First-principles data

We ran r2SCAN+rVV10 on a-Ta0.51Hf0.49Ox (remark: a learned potential made the glass) and found that its vibrational specific heat (harmonic, T = 100 K) is 0.120 J g⁻¹ K⁻¹, its vibrational specific heat (harmonic, T = 150 K) is 0.177 J g⁻¹ K⁻¹, its vibrational specific heat (harmonic, T = 200 K) is 0.221 J g⁻¹ K⁻¹, its vibrational specific heat (harmonic, T = 250 K) is 0.255 J g⁻¹ K⁻¹, its vibrational specific heat (harmonic, T = 300 K) is 0.280 J g⁻¹ K⁻¹ and its vibrational specific heat (harmonic, T = 400 K) is 0.313 J g⁻¹ K⁻¹.
We ran r2SCAN+rVV10 on a-Se0.91P0.09 (remark: a learned potential made the glass) and found that its vibrational specific heat (harmonic, T = 500 K) is 0.327 J g⁻¹ K⁻¹ and its vibrational specific heat (harmonic, T = 600 K) is 0.329 J g⁻¹ K⁻¹.